First-principles data

Formula; Case; Method; Remark; Result
bare TiN(100); ordered monolayer of the carboxylic acid C5H10O2 (R-COOH → RCOO* + ½ H2, R = butyl), 3.74 molecules per nm², 1 per cell; rev-vdW-DF2; not checked against measurements; "grafting energy per molecule from the vapour onto the ungrafted surface (favourable when negative) -2.54 eV; area-normalized reaction energy with respect to the uncoated substrate and the vapor (negative values favorable) -9.5 eV/nm²; WF of the uncoated surface 3.20 eV"
H-terminated Si(111) (one H per surface Si atom); ordered monolayer of the alkyne C20H38 (Si-H* + R-C≡CH → Si-CH=CHR*, R = octadecyl), 3.13 molecules per nm², 2 per cell; rev-vdW-DF2; not checked against measurements; "grafting energy per molecule from the vapour onto the ungrafted surface (favourable when negative) -3.42 eV; area-normalized reaction energy with respect to the uncoated substrate and the vapor (negative values favorable) -10.7 eV/nm²"
clean gold (111) surface; ordered monolayer of the carboxylic acid C5H10O2 (R-COOH → RCOO* + ½ H2, R = butyl), 5.49 molecules per nm², 2 per cell; r2SCAN+rVV10 on rev-vdW-DF2 geometries; "not checked against measurements; without the herringbone reconstruction"; "grafting energy per molecule from the vapour onto the ungrafted surface (favourable when negative) -0.15 eV; WF of the uncoated surface 5.28 eV"
bare wurtzite ZnO(10-10); ordered monolayer of the thiol C10H5F17S (R-SH → RS* + H*, R = 1H,1H,2H,2H-perfluorodecyl, H* on a surface anion), 2.98 molecules per nm², 1 per cell; BEEF-vdW on rev-vdW-DF2 geometries; not checked against measurements; grafting energy per molecule from the vapour onto the ungrafted surface (favourable when negative) -2.60 eV
clean cobalt (0001) surface; ordered monolayer of the phosphonic acid C8H19O3P (R-PO(OH)2 → RPO3H* + ½ H2, R = octyl), 3.17 molecules per nm², 1 per cell; BEEF-vdW on rev-vdW-DF2 geometries; not checked against measurements; "grafting energy per molecule from the vapour onto the ungrafted surface (favourable when negative) -1.62 eV; WF of the uncoated surface 5.13 eV"
clean tungsten (110) surface; ordered monolayer of the thiol C12H10S (R-SH → RS* + ½ H2, R = biphenyl-4-yl), 4.72 molecules per nm², 2 per cell; BEEF-vdW on rev-vdW-DF2 geometries; not checked against measurements; "grafting energy per molecule from the vapour onto the ungrafted surface (favourable when negative) -2.55 eV; WF of the uncoated surface 5.06 eV"
bare α-Al2O3(0001); ordered monolayer of the sulfonic acid C18H38O3S (R-SO3H → RSO3* + H*, R = octadecyl, H* on a surface anion), 5.11 molecules per nm², 1 per cell; r2SCAN+rVV10 on rev-vdW-DF2 geometries; not checked against measurements; grafting energy per molecule from the vapour onto the ungrafted surface (favourable when negative) -3.91 eV
bare Ni(111); ordered monolayer of the thiol C4H10S (R-SH → RS* + ½ H2, R = butyl), 5.5 molecules per nm², 2 per cell; BEEF-vdW on rev-vdW-DF2 geometries; not checked against measurements; "grafting energy per molecule from the vapour onto the ungrafted surface (favourable when negative) -1.39 eV; WF of the uncoated surface 5.28 eV"
clean molybdenum (110) surface; ordered monolayer of the phosphonic acid C8H19O3P (R-PO(OH)2 → RPO3* + H2, R = octyl), 4.09 molecules per nm², 2 per cell; optB88-vdW on rev-vdW-DF2 geometries; not checked against measurements; grafting energy per molecule from the vapour onto the ungrafted surface (favourable when negative) -4.24 eV
bare (111)-oriented Cu2O surface; ordered monolayer of the thiol C11H24OS (R-SH → RS* + H*, R = 11-hydroxyundecyl, H* on a surface anion), 3.23 molecules per nm², 1 per cell; BEEF-vdW on rev-vdW-DF2 geometries; "not checked against measurements; a non-stoichiometric surface may be more stable; includes a rearrangement of the surface"; grafting energy per molecule from the vapour onto the ungrafted surface (favourable when negative) -2.30 eV
clean iridium (111) surface; ordered monolayer of the phosphonic acid C12H27O3P (R-PO(OH)2 → RPO3H* + ½ H2, R = dodecyl), 5.24 molecules per nm², 1 per cell; BEEF-vdW on rev-vdW-DF2 geometries; "not checked against measurements; a thicker slab probably binds a little more strongly"; grafting energy per molecule from the vapour onto the ungrafted surface (favourable when negative) -1.45 eV
clean copper (111) surface; ordered monolayer of the phosphonic acid C12H11O3P (R-PO(OH)2 → RPO3H* + ½ H2, R = biphenyl-4-yl), 5.21 molecules per nm², 2 per cell; rev-vdW-DF2; not checked against measurements; "grafting energy per molecule from the vapour onto the ungrafted surface (favourable when negative) -1.23 eV; area-normalized reaction energy with respect to the uncoated substrate and the vapor (negative values favorable) -6.4 eV/nm²; WF of the uncoated surface 5.07 eV"